Computed values

Crystal; Space group; System; Method; Calculated band-gap energy [eV]
SnGeSb2Te5; R3m; -3.6% biaxial strain in the (0001) plane; rSCAN; 0.00